Computed values

* the reaction Al(CH3)2Cl* → Al(CH3)2* + Cl* on Al/Cu-terminated η2-CuAl(001) (axes b < c < a): harmonic transition-state theory on r2SCAN+rVV10//rev-vdW-DF2 (remark: the same calculation in rev-vdW-DF2 missed its lab check on barriers) log₁₀ of the forward rate constant k_f (s⁻¹) at 200 °C 7.5, log₁₀ of the forward rate constant k_f (s⁻¹) at 300 °C 8.5, log₁₀ of the forward rate constant k_f (s⁻¹) at 400 °C 9.2, base-10 logarithm of the per-site reverse rate constant in s⁻¹ at 300 °C and unit coverages 10.3, log10 γ at 300 °C, γ = reaction probability per gas-surface collision 0.0
* decomposition step of surface-bound cyclic CCCH2CHCCHCH2CH to cyclic CCCHCH2CHCCHCH plus adsorbed H on Pt(111): harmonic transition-state theory on optB88-vdW//rev-vdW-DF2 (remark: the same calculation in rev-vdW-DF2 missed its lab check on barriers) log₁₀ of the forward rate constant k_f (s⁻¹) at 200 °C 3.5, log₁₀ of the forward rate constant k_f (s⁻¹) at 300 °C 5.3, log₁₀ of the forward rate constant k_f (s⁻¹) at 400 °C 6.5, base-10 logarithm of the per-site reverse rate constant in s⁻¹ at 300 °C and unit coverages 5.4
* the reaction N2O* → N2* + O* on Ru(0001) precovered with 2.9 tmm per nm², 1.02 nm² cell, tmm: trimethylenemethane: harmonic transition-state theory on RPBE//rev-vdW-DF2 (remark: the saddle has no imaginary mode on a rigid slab; the saddle is mainly another motion than the bond's breaking; the reactant is unbound in this method, so this means little) log₁₀ of the forward rate constant k_f (s⁻¹) at 200 °C 12.1, log₁₀ of the forward rate constant k_f (s⁻¹) at 300 °C 12.4, log₁₀ of the forward rate constant k_f (s⁻¹) at 400 °C 12.5
* the reaction CH3C(O)2CC(O)O* → CH3C(O)O* + CC(O)O* on Rh(100): harmonic transition-state theory on r2SCAN+rVV10//rev-vdW-DF2 (remark: the same calculation in rev-vdW-DF2 missed its lab check on barriers) log₁₀ of the forward rate constant k_f (s⁻¹) at 200 °C 5.4, log₁₀ of the forward rate constant k_f (s⁻¹) at 300 °C 6.9, log₁₀ of the forward rate constant k_f (s⁻¹) at 400 °C 7.9, base-10 logarithm of the per-site reverse rate constant in s⁻¹ at 300 °C and unit coverages -1.8
* decomposition of surface-bound CHCN to surface-bound CH and CN on aluminum-terminated NiAl(100): harmonic transition-state theory on r2SCAN+rVV10//rev-vdW-DF2 (remark: the same calculation in rev-vdW-DF2 missed its lab check on barriers) log₁₀ of the forward rate constant k_f (s⁻¹) at 200 °C -6.8, log₁₀ of the forward rate constant k_f (s⁻¹) at 300 °C -3.3, log₁₀ of the forward rate constant k_f (s⁻¹) at 400 °C -0.8, base-10 logarithm of the per-site reverse rate constant in s⁻¹ at 300 °C and unit coverages -1.6
* reaction Cu(dmap)* → Cu* + dmap* on Al/Cu-terminated θ-CuAl2(101), dmap: 1-dimethylamino-2-propoxide: harmonic transition-state theory on RPBE//rev-vdW-DF2 log₁₀ of the forward rate constant k_f (s⁻¹) at 200 °C 9.7, log₁₀ of the forward rate constant k_f (s⁻¹) at 300 °C 10.2, log₁₀ of the forward rate constant k_f (s⁻¹) at 400 °C 10.6, base-10 logarithm of the per-site reverse rate constant in s⁻¹ at 300 °C and unit coverages 9.6
* SiH2Cl* → SiH2* + Cl* on Si/Ti-terminated Ti5Si3(0001): harmonic transition-state theory on optB88-vdW//rev-vdW-DF2 (remark: the same calculation in rev-vdW-DF2 missed its lab check on barriers; the program warned about an electronic state; the barrier may be too low, as DFT didn't follow the whole path) log₁₀ of the forward rate constant k_f (s⁻¹) at 200 °C 8.8, log₁₀ of the forward rate constant k_f (s⁻¹) at 300 °C 9.5, log₁₀ of the forward rate constant k_f (s⁻¹) at 400 °C 9.9, base-10 logarithm of the per-site reverse rate constant in s⁻¹ at 300 °C and unit coverages 0.5
* Al(CH3)2Cl* dissociation into Al(CH3)2* and Cl* on Al-terminated Al3Ti(110) with 8.6 preadsorbed Br atoms per nm², lateral cell area: 1.4 nm²: harmonic transition-state theory on r2SCAN+rVV10//rev-vdW-DF2 (remark: the same calculation in rev-vdW-DF2 missed its lab check on clean surfaces' barriers; the surface itself rearranges; the layer rearranges into a lower form than its reference; the layer has a lower arrangement that the search missed; counts from the reactant's rearranged layer; the top may be too high, as its layer is in a higher form than the reactant's; may include a further rebuilding of the surface; may be too fast, as any rise to the separated fragments isn't counted) log₁₀ of the forward rate constant k_f (s⁻¹) at 200 °C -4.5, log₁₀ of the forward rate constant k_f (s⁻¹) at 300 °C -1.7, log₁₀ of the forward rate constant k_f (s⁻¹) at 400 °C 0.2
* reaction MoF6* → MoF5* + F* on Si-terminated Mo3Si(110) precovered with 5.9 CH3 per nm², lateral cell area: 1.35 nm²: harmonic transition-state theory on rev-vdW-DF2 (remark: this method missed its lab check on clean surfaces' barriers; the layer rearranges into a higher form than its reference, and a lower one may exist; DFT didn't follow the whole path; may be too fast, as any rise to the separated fragments isn't counted) log₁₀ of the forward rate constant k_f (s⁻¹) at 200 °C 6.0, log₁₀ of the forward rate constant k_f (s⁻¹) at 300 °C 6.9, log₁₀ of the forward rate constant k_f (s⁻¹) at 400 °C 7.6
* reaction Zr(CH3O)(MeCp)2* → Zr(MeCp)2* + CH3O* on Al-terminated D023-ZrAl3(110): harmonic transition-state theory on r2SCAN+rVV10//rev-vdW-DF2 (remark: the same calculation in rev-vdW-DF2 missed its lab check on barriers; the barrier may be far too high, as the path may not begin at the reactant's lowest pose) log₁₀ of the forward rate constant k_f (s⁻¹) at 200 °C 0.3, log₁₀ of the forward rate constant k_f (s⁻¹) at 300 °C 2.7, log₁₀ of the forward rate constant k_f (s⁻¹) at 400 °C 4.3, base-10 logarithm of the per-site reverse rate constant in s⁻¹ at 300 °C and unit coverages 1.9
* surface reaction Al(CH3)3(ads) → Al(CH3)2(ads) + CH3(ads) on (CH3)3CN-covered Mo(321) (3.0 (CH3)3CN per nm²), lateral cell area: 1.67 nm²: harmonic transition-state theory on rev-vdW-DF2 (remark: this method missed its lab check on clean surfaces' barriers; it may split as it lands; the layer has a lower arrangement that the search missed; the layer rearranges into a higher form than its reference, and a lower one may exist; the search may have missed a lower arrangement of the layer; may be too fast, as any rise to the separated fragments isn't counted) log₁₀ of the forward rate constant k_f (s⁻¹) at 200 °C 10.5, log₁₀ of the forward rate constant k_f (s⁻¹) at 300 °C 10.9, log₁₀ of the forward rate constant k_f (s⁻¹) at 400 °C 11.2
* surface reaction Ir(CH2CHCH2)3_ads → Ir(CH2CHCH2)2(CH2CHCH)_ads + H_ads on Ir(211) with 7.7 × 10¹⁴ cm⁻² of preadsorbed NH, lateral cell area: 1.82 nm²: harmonic transition-state theory on rev-vdW-DF2 (remark: this method missed its lab check on clean surfaces' barriers; the layer rearranges into a higher form than its reference, and a lower one may exist; may be too fast, as any rise to the separated fragments isn't counted) log₁₀ of the forward rate constant k_f (s⁻¹) at 200 °C 11.5, log₁₀ of the forward rate constant k_f (s⁻¹) at 300 °C 11.7, log₁₀ of the forward rate constant k_f (s⁻¹) at 400 °C 11.8, log10 of the reactive uptake coefficient at 300 °C, excluding site blocking by the layer 0.0
* the reaction CH2CO* → CH2* + CO* on Al/Ru-terminated RuAl(110): harmonic transition-state theory on RPBE//rev-vdW-DF2 (remark: the saddle is mainly another motion than the bond's breaking) log₁₀ of the forward rate constant k_f (s⁻¹) at 200 °C 9.0, log₁₀ of the forward rate constant k_f (s⁻¹) at 300 °C 9.8, log₁₀ of the forward rate constant k_f (s⁻¹) at 400 °C 10.3, base-10 logarithm of the per-site reverse rate constant in s⁻¹ at 300 °C and unit coverages 0.1, log10 γ at 300 °C, γ = reaction probability per gas-surface collision 0.0
* reaction SiHCl3* → SiHCl2* + Cl* on Si-terminated tetragonal MoSi2(112) precovered with 4.0 PF3 per nm², lateral cell area: 1.24 nm²: harmonic transition-state theory on rev-vdW-DF2 (remark: this method missed its lab check on clean surfaces' barriers; an adsorbed state may be short-lived; the layer has a lower arrangement that the search missed; the search may have missed a lower arrangement of the layer; only an estimate, as no saddle converged) log₁₀ of the forward rate constant k_f (s⁻¹) at 200 °C 4.6, log₁₀ of the forward rate constant k_f (s⁻¹) at 300 °C 5.8, log₁₀ of the forward rate constant k_f (s⁻¹) at 400 °C 6.6
* reaction Ni(CH2CHCH2)(Cp)* → Ni(CH2CHCH)(Cp)* + H* on Ni-terminated δ-Ni2Si(100) (axes b < a < c) precovered with 7.6 H per nm², lateral cell area: 1.05 nm²: harmonic transition-state theory on RPBE//rev-vdW-DF2 (remark: the layer rearranges into a higher form than its reference, and a lower one may exist; an adsorbate's ring lies on the surface, and has nearly left its metal; the barrier may be too high, as the path starts above the reactants' lowest state; may be too fast, as any rise to the separated fragments isn't counted; the reactant is unbound in this method, so this means little) log₁₀ of the forward rate constant k_f (s⁻¹) at 200 °C 2.4, log₁₀ of the forward rate constant k_f (s⁻¹) at 300 °C 4.3, log₁₀ of the forward rate constant k_f (s⁻¹) at 400 °C 5.6
* reaction SiH4* → SiH3* + H* on Si-terminated MnP-type RhSi(011) (axes b < a < c) precovered with 4.4 CH2CHCH2 per nm², lateral cell area: 1.58 nm²: harmonic transition-state theory on optB88-vdW//rev-vdW-DF2 (remark: the same calculation in rev-vdW-DF2 missed its lab check on clean surfaces' barriers; the saddle has no imaginary mode on a rigid slab; the saddle is mainly another motion than the bond's breaking) log₁₀ of the forward rate constant k_f (s⁻¹) at 200 °C 1.0, log₁₀ of the forward rate constant k_f (s⁻¹) at 300 °C 2.6, log₁₀ of the forward rate constant k_f (s⁻¹) at 400 °C 3.8, base-10 logarithm of the per-site reverse rate constant in s⁻¹ at 300 °C and unit coverages -0.4, log10 of the reactive uptake coefficient at 300 °C, excluding site blocking by the layer -8.8
* dissociation of adsorbed WOCl4 into adsorbed WOCl3 and Cl on I-covered, Si-terminated tetragonal WSi2(112) (5.6 I nm⁻²), lateral cell area: 1.24 nm²: harmonic transition-state theory on optB88-vdW//rev-vdW-DF2 (remark: the same calculation in rev-vdW-DF2 missed its lab check on clean surfaces' barriers; the surface itself rearranges; the layer rearranges into a higher form than its reference, and a lower one may exist; the layer has a lower arrangement that the search missed; the barrier may be too high, as the path starts above the reactants' lowest state; the saddle has no imaginary mode on a rigid slab; may include a further rebuilding of the surface; may be too fast, as any rise to the separated fragments isn't counted) log₁₀ of the forward rate constant k_f (s⁻¹) at 200 °C 3.2, log₁₀ of the forward rate constant k_f (s⁻¹) at 300 °C 4.7, log₁₀ of the forward rate constant k_f (s⁻¹) at 400 °C 5.8
* the reaction CH2NH2* → CH2NH* + H* on Ni/Si-terminated NiSi(010) (axes b < a < c): harmonic transition-state theory on optB88-vdW//rev-vdW-DF2 (remark: the same calculation in rev-vdW-DF2 missed its lab check on barriers) log₁₀ of the forward rate constant k_f (s⁻¹) at 200 °C 5.3, log₁₀ of the forward rate constant k_f (s⁻¹) at 300 °C 6.6, log₁₀ of the forward rate constant k_f (s⁻¹) at 400 °C 7.6, base-10 logarithm of the per-site reverse rate constant in s⁻¹ at 300 °C and unit coverages 3.5
* elementary step Co(CO)3(NO)* → Co(CO)2(NO)* + CO* on CoSi(100) (Co/Si termination) precovered with 5.1 CH3 per nm², lateral cell area: 1.17 nm²: harmonic transition-state theory on rev-vdW-DF2 (remark: this method missed its lab check on clean surfaces' barriers; the surface itself rearranges; the layer rearranges into a higher form than its reference, and a lower one may exist; an adsorbed state may be short-lived; the barrier may be too high, as the path starts above the reactants' lowest state; may be too fast, as any rise to the separated fragments isn't counted) log₁₀ of the forward rate constant k_f (s⁻¹) at 200 °C 3.6, log₁₀ of the forward rate constant k_f (s⁻¹) at 300 °C 5.1, log₁₀ of the forward rate constant k_f (s⁻¹) at 400 °C 6.2
* the reaction TiI4* + Si* → TiI3* + SiI* on Si/Ti-terminated C54-TiSi2(131) (axes a < b < c): harmonic transition-state theory on optB88-vdW//rev-vdW-DF2 (remark: the same calculation in rev-vdW-DF2 missed its lab check on barriers; a lower path, on which other bonds change too, may exist) log10 of the site-normalized forward rate constant in s⁻¹ at unit coverages, 200 °C -3.4, log10 of the site-normalized forward rate constant in s⁻¹ at unit coverages, 300 °C -0.7, log10 of the site-normalized forward rate constant in s⁻¹ at unit coverages, 400 °C 1.3, base-10 logarithm of the per-site reverse rate constant in s⁻¹ at 300 °C and unit coverages -1.8
* SiH2I2* ⟶ SiH2I* + I* on a 3.4 nm⁻² EtCp-precovered, Si-terminated CoSi2(111) surface, lateral cell area: 1.49 nm²: harmonic transition-state theory on RPBE//rev-vdW-DF2 (remark: the layer has a lower arrangement that the search missed; a lower path may have been missed; no saddle, and the path may rise further; the reactant is unbound in this method, so this means little) log₁₀ of the forward rate constant k_f (s⁻¹) at 200 °C -9.5, log₁₀ of the forward rate constant k_f (s⁻¹) at 300 °C -5.3, log₁₀ of the forward rate constant k_f (s⁻¹) at 400 °C -2.4
* reaction TaI5* → TaI4* + I* on Al-terminated Al3Ta(110) precovered with 5.7 I per nm², lateral cell area: 1.4 nm²: harmonic transition-state theory on rev-vdW-DF2 (remark: this method missed its lab check on clean surfaces' barriers; the layer rearranges into a higher form than its reference, and a lower one may exist; no saddle was found on the path; may be too fast, as any rise to the separated fragments isn't counted) log₁₀ of the forward rate constant k_f (s⁻¹) at 200 °C 7.5, log₁₀ of the forward rate constant k_f (s⁻¹) at 300 °C 8.6, log₁₀ of the forward rate constant k_f (s⁻¹) at 400 °C 9.5
* the reaction IrCl3* → IrCl2* + Cl* on Si-terminated IrSi(011) (axes b < a < c) precovered with 8.3 I per nm², 1.57 nm² cell: harmonic transition-state theory on rev-vdW-DF2 (remark: this method missed its lab check on clean surfaces' barriers; the layer rearranges into a higher form than its reference, and a lower one may exist; it may split as it lands; only an estimate, as no saddle converged; may be too fast, as any rise to the separated fragments isn't counted) log₁₀ of the forward rate constant k_f (s⁻¹) at 200 °C 10.3, log₁₀ of the forward rate constant k_f (s⁻¹) at 300 °C 10.7, log₁₀ of the forward rate constant k_f (s⁻¹) at 400 °C 10.9
* Cl atom transfer from adsorbed Al(C2H5)3Cl to the Al-terminated Ni2Al3(10-11) surface, leaving Al(C2H5)3*: harmonic transition-state theory on r2SCAN+rVV10//rev-vdW-DF2 (remark: the same calculation in rev-vdW-DF2 missed its lab check on barriers; no saddle, and the path may rise further; a reactant or product has no intact minimum) log₁₀ of the forward rate constant k_f (s⁻¹) at 200 °C 7.2, log₁₀ of the forward rate constant k_f (s⁻¹) at 300 °C 8.4, log₁₀ of the forward rate constant k_f (s⁻¹) at 400 °C 9.3